1. W3/(OH + H)/Si(100)-(2×1) (one pair on each dimer, all OH on the same side of the row), lowest form found, including any reaction with the surface: PBEsol (remark: the same calculation in r2SCAN+rVV10 missed its lab check; may include a change of the surface itself; an atom lies within the surface; includes the cost of raising sunken adatoms to the surface; it reacts with the surface, and a lower structure may well be missing) binding energy per atom against isolated adatoms (positive if bound) 0.19 eV